Calculated properties

| Compound | Space group | Functional | Calculated band gap [eV] |
|---|---|---|---|
| Au4In2K | I4/mcm | r²SCAN | 0.00 |
| AgTe8Ti4 | F-43m | HSE | 0.00 |